First-principles data

Zr3Pd2PtIn3 [P-62m] by DFT-r2SCAN => avg. Bader charge (Zr) 1.62 e, avg. Bader charge (Pd) -1.60 e, avg. Bader charge (Pt) -1.64 e, avg. Bader charge (In) -0.01 e
Ti3TaO8 [P1] by DFT-HSE06 => maximum absolute local magnetic moment on Ti (atomic-sphere integration) 0.66 μ_B
Y2GaSi2 [P4/mbm] by DFT-r2SCAN (remark: metallic, and in good metals electrons carry most of the heat) => electronic thermal conductivity κe at room temperature estimated using the Wiedemann-Franz law 23 W/(m·K), ratio of bulk to shear moduli (K/G) 1.67, speed of longitudinal sound waves 5.35 km/s, transverse elastic wave velocity vt 3.09 km/s, average speed of sound 3.43 km/s, θD 373 K, minimum lattice thermal conductivity 0.85 W/(m·K)
Sr3TeSe2 [Immm] by r²SCAN+rVV10 => distance between the nearest strontium and selenium atoms 3.11 angstrom, distance between the nearest strontium and tellurium atoms 3.20 angstrom
Ca2Ni4PtGe3 [P-4m2] by DFT-r2SCAN => width of the photon-energy range with hyperbolic dispersion 0.00 eV, mean imaginary part of the interband dielectric function from 800 to 2500 nm 28
SrSc2Ga4 [Immm] by DFT-r2SCAN => strontium 4d density of states at the Fermi energy per eV per strontium atom 0.37, scandium 3d density of states at the Fermi energy per eV per scandium atom 0.92, gallium 4s density of states at the Fermi energy per eV per gallium atom 0.011, gallium 4p density of states at the Fermi energy per eV per gallium atom 0.35
Sr2Ge3 [Cmcm] by DFT-r2SCAN => atomic volume 27.2 Å³/atom
NbIr3Al2 [P4/mmm] by DFT-r2SCAN => electronic density of states N(EF) with SO coupling 0.28 per eV per atom, binding energy per atom relative to free atoms (SOC included) 6.37 eV per atom
TmMgSn [I4/mmm] by DFT-r2SCAN => colour parameter L* 74, color coordinate a* -4, yellowness (b*) 2, CIELAB chroma C* 4
C13H15FN2O2 [C2/c] by DFT-HSE06 => theoretical bandgap energy 2.78 eV
Mg2SnS [R-3m] by DFT-r2SCAN => intensity reflection coefficient at 450 nm 46 %, intensity reflection coefficient at 550 nm 52 %, intensity reflection coefficient at 633 nm 55 %, intensity reflection coefficient at 650 nm 54 %
YIn2IO8 [Cmmm] by DFT-r2SCAN => theoretical lowest direct bandgap 0.89 eV, theoretical electronic band gap Eg with SOC included 0.84 eV
Sm2Zn17 [R-3m] by DFT-r2SCAN => Re εr at 633 nm wavelength 1.8, imaginary relative permittivity (2nk) at 633 nm 29
LaAuSe [P4/nmm] by r²SCAN+rVV10 => intensity reflection coefficient at 450 nm 32 %, intensity reflection coefficient at 550 nm 27 %, intensity reflection coefficient at 633 nm 33 %, intensity reflection coefficient at 650 nm 36 %
Y3Rh4P4 [Immm] by DFT-r2SCAN => principal EFG component Vzz at the Rh site 4.16 ×10²¹ V/m², EFG asymmetry parameter η at the Rh site 0.77
NbBr3F6 [P-1] by r²SCAN+rVV10 => valence-band separation Ev1 − Ev2 0.16 eV
C12H9N5PtS2 [P-1] by r²SCAN+rVV10 => distance between the nearest nitrogen and hydrogen atoms 1.03 angstrom, distance between the nearest carbon and hydrogen atoms 1.08 angstrom, distance between the nearest carbon and nitrogen atoms 1.17 angstrom, distance between the nearest carbon and sulfur atoms 1.66 angstrom, distance between the nearest platinum and nitrogen atoms 2.05 angstrom
Pd3VS4 [P-43m] by DFT-r2SCAN => Re εr at 633 nm wavelength 2.8, imaginary relative permittivity (2nk) at 633 nm 7.6
A-site-ordered perovskite BaLaCo2O6 [P4/mmm] by r²SCAN+U => plasma energy ħω_p 2.46 eV, rms band velocity at the Fermi level 4.28 ×10⁵ m/s, product of electrical resistivity ρ and carrier mean free path λ 35.8 ×10⁻¹⁶ Ω m², lowest Drude plasma frequency 2.29 eV, maximum plasma frequency 2.77 eV, electrical resistivity times electron mean free path (ρ·λ) for transport along the best axis 27.9 ×10⁻¹⁶ Ω m²
VRh3Pt12 [P4/mmm] by DFT-r2SCAN => avg. Bader charge (V) 1.43 e, avg. Bader charge (Rh) 0.26 e, avg. Bader charge (Pt) -0.18 e
LiCa2IO6 [R-3] by DFT-r2SCAN => atomic volume 11.6 Å³/atom
NbI2F2 [Immm] by r²SCAN+rVV10 => theoretical minimum direct band gap with spin-orbit coupling 1.97 eV
Sc4RhPd2In [R-3m] by DFT-r2SCAN => Sc 3d orbital occupancy per atom 1.7, barycentre of the filled part of the Sc 3d band referenced to the Fermi energy -2.23 eV, Rh 4d orbital occupancy per atom 8.4, barycentre of the filled part of the Rh 4d band referenced to the Fermi energy -2.77 eV, Pd 4d orbital occupancy per atom 9.3, barycentre of the filled part of the Pd 4d band referenced to the Fermi energy -3.47 eV
YInSn2Br8 [P2/m] by r²SCAN+rVV10 => distance to the convex hull 66 meV per atom, cohesive energy (E_coh) 3.34 eV per atom, volumetric mass density 4.27 g/cc, spin-orbit-corrected formation energy per atom -1.181 eV per atom